DFT results

Sc3S2 in P63mc / r2SCAN+rVV10 / formation energy -1.71 eV/atom
CdZnGeS4 in I-4 / HSE06 hybrid DFT / calculated band gap 3.04 eV
holmium gallium oxide (HoGaO3) in Pnma / r2SCAN meta-GGA / volume 10.9 Å³/atom
Ca3Hg2Se5 in I-4m2 / r2SCAN+rVV10 / formation energy -1.27 eV/atom
actinium platinum telluride (Ac4Pt3Te) in P6_3/mmc, (10-16) surface plane / r2SCAN meta-GGA / surface energy 0.81 J/m2
platinum boride (Pt3B2) in R-3c, (0001) surface plane / r2SCAN meta-GGA / work function 5.18 eV
chalcopyrite magnesium silicon arsenide in I-42d, carriers: electrons / HSE06 with spin-orbit coupling where it matters, at 300 K / density-of-states mass of the electrons in HSE06 0.34 mₑ
In7Ga24VN32 in P-43m / r2SCAN meta-GGA / volume 12.3 Å³/atom
indium aluminum oxide (InAlO2) in R-3m, (0001) surface plane / DFT (PBEsol) / work function 3.80 eV
ZrCl4 in Pca21 / HSE06 hybrid DFT / calculated band gap 4.85 eV
La5RuTe4 in I4/m, (110) surface / r2SCAN meta-GGA / surface energy 0.51 J/m2
praseodymium yttrium molybdenum oxide (PrY15Mo16O48) in Cm / r2SCAN+U / formation energy -2.96 eV/atom
tin tungsten oxide (SnW2O8) in P2/c / HSE06 hybrid DFT / magnetic moment 0.00 μB/atom
FeGa4 in Im-3m, (100) surface / r2SCAN meta-GGA / surface energy 1.31 J/m2
silver palladium selenide (AgPd2Se3) in P-3m1, (0001) surface plane / the study of adsorption in HSE06+D4 (starting from r2SCAN+rVV10's structures) / adsorption energy of O by HSE06+D4 2.56 eV / adsorption energy of S by HSE06+D4 0.65 eV / adsorption energy of O less that of S by HSE06+D4 1.911 eV
zirconium nitride (Zr4N) in Cmce, (110) surface plane / r2SCAN meta-GGA / work function 3.37 eV